Calculated properties

Formula & Case & Theory & Remark & Result \\
\hline
single gas-phase pair of neutral B and Kr atoms & lowest-energy state found, with respect to the isolated atoms & scalar-relativistic Hartree-Fock & not checked against measurements & pair potential V(r) at r = 2.6 Å 0.438 eV; pair potential V(r) at r = 2.8 Å 0.258 eV; pair potential V(r) at r = 3 Å 0.149 eV \\
single gas-phase pair of neutral P and Ag atoms & lowest-energy state found, with respect to the isolated atoms & scalar-relativistic PBE0 & not checked against measurements & pair potential V(r) at r = 0.25 Å 7615.6 eV; pair potential V(r) at r = 0.3 Å 5051.4 eV; pair potential V(r) at r = 0.35 Å 3514.5 eV; pair potential V(r) at r = 0.4 Å 2466.2 eV; pair potential V(r) at r = 0.45 Å 1765.9 eV; pair potential V(r) at r = 0.5 Å 1297.6 eV \\